Simulation summary

r²SCAN+U run on CaCrF4 (I4/mcm, No. 140) finished: nearest neighbours (Cr–F) = 1.98 Å, nearest neighbours (Ca–F) = 2.35 Å
r²SCAN+U run on Sr2MnTeO6 (I4/m) finished: nearest neighbours (Te–O) = 1.93 Å, nearest neighbours (Mn–O) = 2.13 Å, nearest neighbours (Sr–O) = 2.61 Å
r2SCAN meta-GGA run on famatinite Cu3SbS4 finished: nearest neighbours (Cu–S) = 2.29 Å, nearest neighbours (Sb–S) = 2.44 Å
r2SCAN meta-GGA run on Ba2CuScO4 (P4/mmm, No. 123) finished: nearest neighbours (Cu–O) = 1.79 Å, nearest neighbours (Sc–O) = 2.07 Å, nearest neighbours (Ba–O) = 2.77 Å
r2SCAN meta-GGA run on Sr2ScCrAsO3 (P4/nmm, No. 129) finished: nearest neighbours (Sc–O) = 1.98 Å, nearest neighbours (Sr–O) = 2.40 Å, nearest neighbours (Cr–As) = 2.55 Å
r²SCAN+rVV10 run on AlCl3 (C2/m, No. 12) finished: nearest neighbours (Al–Cl) = 2.32 Å
r²SCAN+U run on Cs2TlFeF6 (Fm-3m, No. 225) finished: nearest neighbours (Fe–F) = 1.95 Å, nearest neighbours (Tl–F) = 2.67 Å, nearest neighbours (Cs–F) = 3.28 Å
r²SCAN+U run on GeVO4 (Cmmm) finished: nearest neighbours (Ge–O) = 1.87 Å, nearest neighbours (V–O) = 1.91 Å
r²SCAN+U run on CaNi2TeO6 (R3, No. 146) finished: nearest neighbours (Te–O) = 1.94 Å, nearest neighbours (Ni–O) = 2.01 Å, nearest neighbours (Ca–O) = 2.23 Å
r2SCAN meta-GGA run on CsCr5S8 (C2/m, No. 12) finished: nearest neighbours (Cr–S) = 2.36 Å, nearest neighbours (Cs–S) = 3.49 Å
r2SCAN meta-GGA run on LiMg2RuH7 (P6_3/mmc, No. 194) finished: nearest neighbours (Ru–H) = 1.68 Å, nearest neighbours (Mg–H) = 1.85 Å, nearest neighbours (Li–H) = 2.12 Å
r²SCAN+U run on Ag2CuMnO4 (P2/m, No. 10) finished: nearest neighbours (Mn–O) = 1.90 Å, nearest neighbours (Cu–O) = 1.98 Å, nearest neighbours (Ag–O) = 2.04 Å
r2SCAN meta-GGA run on MnRhP (P-62m, No. 189) finished: nearest neighbours (Rh–P) = 2.34 Å, nearest neighbours (Mn–P) = 2.54 Å
r2SCAN meta-GGA run on Suzuki-type Na6CdCl8 finished: nearest neighbours (Cd–Cl) = 2.65 Å, nearest neighbours (Na–Cl) = 2.80 Å
r2SCAN meta-GGA run on CoSn2 (I4/mcm) finished: nearest neighbours (Co–Sn) = 2.72 Å
r2SCAN meta-GGA run on Ba2Ag(PO4)2 (C2/m, No. 12) finished: nearest neighbours (P–O) = 1.52 Å, nearest neighbours (Ag–O) = 2.13 Å, nearest neighbours (Ba–O) = 2.67 Å
r²SCAN+rVV10 run on MgCdSe2 (Pmc2_1, No. 26) finished: nearest neighbours (Mg–Se) = 2.56 Å, nearest neighbours (Cd–Se) = 2.64 Å
r2SCAN meta-GGA run on Eu(SeO3)Cl (Pnma, No. 62) finished: nearest neighbours (Se–O) = 1.68 Å, nearest neighbours (Eu–O) = 2.25 Å, nearest neighbours (Eu–Cl) = 2.76 Å
r2SCAN meta-GGA run on SnNb3O6 (P63/mcm) finished: nearest neighbours (Nb–O) = 2.09 Å, nearest neighbours (Sn–O) = 2.54 Å
r²SCAN+U run on ZnCrVO4 (Imma, No. 74) finished: nearest neighbours (Zn–O) = 1.97 Å, nearest neighbours (Cr–O) = 2.00 Å, nearest neighbours (V–O) = 2.01 Å
r2SCAN meta-GGA run on ScGa3N4 (Cm, No. 8) finished: nearest neighbours (Ga–N) = 1.93 Å, nearest neighbours (Sc–N) = 2.03 Å
r2SCAN meta-GGA run on hexagonal elpasolite Cs2NaAlF6 (R-3m) finished: nearest neighbours (Al–F) = 1.82 Å, nearest neighbours (Na–F) = 2.29 Å, nearest neighbours (Cs–F) = 3.07 Å
r2SCAN meta-GGA run on PbFCl-type BaHCl finished: nearest neighbours (Ba–H) = 2.66 Å, nearest neighbours (Ba–Cl) = 3.23 Å
r2SCAN meta-GGA run on Ta4CN (C2/m, No. 12) finished: nearest neighbours (Ta–C) = 2.17 Å, nearest neighbours (Ta–N) = 2.17 Å